DFT results

crystal, symmetry, method, volume [Å³/atom]
MnCrN2, P4/mmm, r²SCAN, 9.1